Simulation summary

Q: What does r2SCAN+D3(BJ) give for orthorhombic SiP2 (space group Pnma) (remark: doubtful)?
A: The electron effective mass m* is 0.34 m0.

Task: estimate the r²SCAN result for the (010) surface of Cs2SrSn2Se4 (space group C2/m) (8.5 Å film) (remark: doubtful: the cells may differ in a second way, such as a distortion that only some of them made, so their differences needn't come from the stated change).
Answer: surface energy γ 0.29 J/m2

Q: What does r²SCAN give for a neutral Ni monovacancy (site 1 of 3) in MoNi7 (space group P-6m2) (in the molybdenum-rich limit, using a cell of 24 atoms)?
A: The formation energy E_f is 1.44 eV.

Q: What does r²SCAN give for NaGaSi (space group P63/mmc)?
A: The electron effective mass m* is 0.41 m0.

Q: What does HSEsol give for a zircon-type CeSiO4(110) slab (t_film = 4.9 Å)?
A: The calculated lowest direct bandgap is 3.402 eV.

Task: estimate the r²SCAN result for a neutral Rb-on-K antisite defect in RbKMgH4 (space group I4mm) (63-atom supercell, referenced to the pure elements).
Answer: formation energy E_f 0.06 eV

Task: estimate the DD-RSH-CAM result for a neutral Ga monovacancy (4-fold site) in MgZnGa4O8 (space group C2/m) (supercell of 28 atoms).
Answer: total spin moment ms of the cell 3 Bohr magnetons and maximum local spin moment 0.739 Bohr magnetons

Q: What does GAM give for PdNiZnIn (space group F-43m)?
A: The stiffness matrix element C44 is 77.89 GPa and the ν (Hill average) is 0.344.

Q: What does r²SCAN give for NiCu4Al2 (space group R3m)?
A: The formation energy from the elements is -0.08 eV atom⁻¹.

Task: estimate the optB86b-vdW+U result for a Co-on-Mg substitution in wurtzite-derived Mg2PN3 (1 of 12 replaced).
Answer: total spin moment ms of the cell 3 Bohr magnetons and maximum local spin moment 2.675 Bohr magnetons

Q: What does r2SCAN+SOC give for Mg2AuAg (space group Fm-3m) (remark: doubtful: it includes the strain energy of another functional's geometry)?
A: The formation energy from the elements is -0.44 eV atom⁻¹.

Q: What does r2SCAN-L give for Bi substituting for Sb in Cu3SbS4 (space group Pmn21) (1 in 4)?
A: The density of states within about 0.4 eV of the Fermi energy is 0.432 states/eV per atom.

Task: estimate the HSE06 result for a Zr-on-Ca substitution in scheelite CaWO4 (x_Zr = 25%) (remark: doubtful: the moment doesn't fit the electron count, so bands are partly filled on this k-mesh).
Answer: calculated widest band gap in the vicinity of the Fermi level 3.101 eV, calculated HOMO-LUMO energy gap ΔEHL 0.000 eV, total spin moment ms of the cell 1.5 Bohr magnetons and maximum local spin moment 0.489 Bohr magnetons

Task: estimate the PBEsol result for a HfZrAg(100) slab (space group I4mm) (t_film = 6.4 Å).
Answer: density of states within about 0.2 eV of the Fermi energy 1.264 states/eV per atom

Q: What does HSE03 give for SrAu2SnS4 (space group I222)?
A: The calculated lowest direct bandgap is 2.123 eV.

Task: estimate the HSE06 result for a MgY2GeO6(11-20) slab (space group R-3) (t_film = 10.8 Å).
Answer: surface energy γ 1.13 J/m2

Task: estimate the PBEsol result for a ZrRuNiIn(110) slab (space group F-43m) (t_film = 9.0 Å).
Answer: density of states within about 0.2 eV of the Fermi energy 0.614 states/eV per atom

Q: What does PBEsol give for Sn substituting for Al in Pu3Al (space group P4mm) (1 in 8)?
A: The density of states within about 0.4 eV of the Fermi energy is 2.473 states/eV per atom, the total spin moment ms of the cell is 0.003 Bohr magnetons and the maximum local spin moment is 3.760 Bohr magnetons.

Task: estimate the rVV10+U result for Ba2TiFeO6 (space group Fm-3m).
Answer: density of states within about 0.4 eV of the Fermi energy 0.441 states/eV per atom, spin polarisation in the vicinity of the Fermi level 30.94 % and maximum local spin moment 3.885 Bohr magnetons

Task: estimate the PET-OMat-S (machine-learned potential) result for a neutral Co-on-Ni antisite defect in Mo2CoNi (space group P4/mmm) (32-atom supercell, referenced to the pure elements).
Answer: formation energy E_f 0.03 eV

Task: estimate the PBEsol result for CoPt2Ni2 (space group R3m).
Answer: cell length a 2.638 Å, cell length c 31.46 Å, calculated density 14.89 g cm⁻³, average nearest-neighbor distance 2.506 Å and minimum nearest-neighbour distance 2.436 Å

Q: What does LDA give for a two-dimensional structure of ZrTi2Se6 (space group C2/m) (1-layer slab)?
A: The density of states within about 0.2 eV of the Fermi energy is 0.271 states/eV per atom.

Q: What does PBEsol+DMFT give for a P-on-S substitution (5-fold site) in Mn2SnS4 (space group Cmmm) (1 of 16 replaced)?
A: The maximum long-time d-shell magnetic moment in the paramagnetic phase is 4.769 Bohr magnetons and the largest unscreened (instantaneous) d-shell local moment is 4.793 Bohr magnetons.

Q: What does PBEsol give for a neutral Zn monovacancy (site 2 of 2) in Ca4Zn3In (space group I4/mmm) (32-atom supercell, referenced to the pure elements)?
A: The formation energy E_f is 0.82 eV.

Q: What does LDA give for Ge2STe (space group P21/m) (remark: doubtful: it includes the strain energy of another functional's geometry)?
A: The formation energy from the elements is -0.16 eV atom⁻¹.

Task: estimate the PBEsol result for a neutral C interstitial in NbO-type MoN (supercell of 24 atoms).
Answer: density of states within about 0.4 eV of the Fermi energy 0.331 states/eV per atom

Q: What does r2SCAN+rVV10+SOC give for BeZn4S3Te2 (space group R3m)?
A: The electron effective mass m* is 0.19 m0.

Task: estimate the LDA result for Be4FeSi (space group F-43m).
Answer: calculated widest band gap in the vicinity of the Fermi level 0.811 eV and calculated HOMO-LUMO energy gap ΔEHL 0.811 eV

Task: estimate the SevenNet-0 (machine-learned potential) result for a TaMo8(100) slab (space group I4/mmm) (t_film = 9.4 Å).
Answer: surface energy γ 3.15 J/m2

Task: estimate the PBEsol result for a Tc2P3(100) slab (space group C2/m) (t_film = 5.1 Å).
Answer: density of states within about 0.2 eV of the Fermi energy 0.570 states/eV per atom

Q: What does r²SCAN give for Sc8RuCu2 (space group C2/m)?
A: The formation energy from the elements is -0.29 eV atom⁻¹.

Q: What does r2SCAN+SOC give for a Cl-on-F substitution (site 3 of 4) in Ba2WO3F4 (space group Cc) (1 of 16 replaced) (remark: doubtful: it includes the strain energy of another functional's geometry)?
A: The energy of substitution is 2.28 eV.